DFT results

crystal, space group, method, remark, formation energy [eV/atom]
Sc3NO3, P21/m, r2SCAN+D3(BJ)-ATM, -, -3.35
Mn2Pd3Au6, #12, optB86b-vdW, doubtful: it includes the strain energy of another functional's geometry, -0.14
Pd3In2Sb, #63, HSE06 hybrid DFT, doubtful: it includes the strain energy of another functional's geometry, -0.63
CoPtCu, #99, HSE06 hybrid DFT, doubtful: it includes the strain energy of another functional's geometry, -0.15
Ir2Rh3Co5, P3m1, DFT-LDA, -, 0.08
Co3Ni5Cu2, #156, SevenNet-l3i5 (machine-learned potential), -, 0.00
Mg3Y2Au2, Cmmm, rMS-RPBEl, -, -0.54
HfZrTi2As2, #107, PET-OMAD-S (machine-learned potential), -, -1.01